First-principles data

Compound & System & Functional & Remark & Adsorption energy for molecular (undissociated) adsorption, negative if favourable [eV] \\
\hline
a-SiO$_2$ with an OH site density of 4.1 sites/nm² & methoxo(methyl)bis(methylcyclopentadienyl)hafnium adsorbed, 1.45 nm² supercell & rev-vdW-DF2//r2SCAN+rVV10 & not checked against measurements; one patch of a glass that a learned potential made; the reference surface relaxed to a lower form; the slab has a lower form & -1.45 \\
a-Al$_2$O$_3$ with an OH site density of 7.2 sites/nm² & bis(cyclopentadienyl)dihydridomolybdenum adsorbed on a full inhibitor layer of aniline (bound by aniline + OH* → C6H6N* + H2O; 4.5 per nm²), 1.11 nm² supercell & r2SCAN+rVV10 & not checked against measurements; one patch of a glass that a learned potential made; the slab has a lower form & -0.50 \\
clean (111) facet of Cu & trimethylaluminium adsorbed on a full inhibitor layer of butanethiol (bound by BuSH → C4H9S* + ½ H2; 6.1 per nm²), 1.48 nm² supercell & optB88-vdW//r2SCAN+rVV10 & not checked against measurements & -0.46 \\
NH$_2$/NH-terminated amorphous Si$_3$N$_4$ (4.3 NH$_2$/nm², 4.3 NH/nm²) & bis(ethylbenzene)molybdenum adsorbed on a full inhibitor layer of acetylacetone (enol) (bound by Hacac + NH2* → C5H7O2* + NH3; 3.4 per nm²), 1.16 nm² supercell & optB88-vdW//r2SCAN+rVV10 & not checked against measurements; one patch of a glass that a learned potential made; the slab has a lower form & -1.11 \\
clean (110) facet of W & HfCl4 adsorbed on a full inhibitor layer of 1,3-diisopropylimidazol-2-ylidene (bound by IiPr → C9H15N2* + ½ H2; 1.3 per nm²), less one molecule per cell,, 1.48 nm² supercell & rev-vdW-DF2//r2SCAN+rVV10 & not checked against measurements & -2.89 \\
clean (0001) facet of Ru & trimethylaluminium adsorbed, 1.01 nm² supercell & RPBE//r2SCAN+rVV10 & not checked against measurements & -0.29 \\
a-HfO$_2$ with an OH site density of 6.7 sites/nm² & tricarbonyl(trimethylenemethane)ruthenium adsorbed on a full inhibitor layer of 3-hexyne (bound by hexyne + H* → C6H11*; 2.5 per nm²), 1.19 nm² supercell & rev-vdW-DF2//r2SCAN+rVV10 & not checked against measurements; one patch of a glass that a learned potential made & -0.56 \\
clean (110) facet of Mo & bis(ethylbenzene)molybdenum adsorbed, 1.12 nm² supercell & RPBE//r2SCAN+rVV10 & not checked against measurements; a structure isn't fully relaxed; crowded by its periodic images; the adsorbed molecule has a nearly broken bond & -0.07 \\